We ran optB88-vdW//rev-vdW-DF2 on HCOOH(ads) → HCO(ads) + OH(ads) on O-covered Ru(0001), initial O coverage 9.8 atoms nm⁻² (periodic surface cell of 1.02 square nanometres) (remark: the same calculation in rev-vdW-DF2 missed its lab check on clean surfaces' barriers; the barrier may be too high, as the path starts above the reactants' lowest state; the layer rearranges into a higher form than its reference, and a lower one may exist; any barrier to entering the layer is left out) and found that its apparent activation energy relative to the gas-phase reactant is -0.09 eV.